First-principles data

formula & symmetry & case & theory & remark & result \\
\hline
YInN₂ & R3̄m & - & GGA-PBEsol & - & average electron effective mass 0.18 m₀ \\
InGaSSe & P3m1 & +4.5% biaxial strain in the (0001) plane, other dimensions held & PBE+D3(BJ) & - & ΔE vs. the undeformed cell 29.13 meV per atom; mean in-plane normal stress in the tension-positive convention 3.804 GPa \\
ZrSe₂ (zirconium(IV) selenide) & P3̄m1 & under uniaxial strain of +2% in the [11̄00] direction & MACE-MPA-0+D3(BJ) (machine-learned potential) & - & ΔE vs. the undeformed cell 3.079 meV per atom; σ (uniaxial, tension positive) 1.982 GPa \\
HfGeO₄ (hafnium germanate) & P4̄m2 & - & GGA-PBE & without LO-TO splitting & highest phonon wavenumber at q = 0 (without LO–TO splitting) 704 cm^-1 \\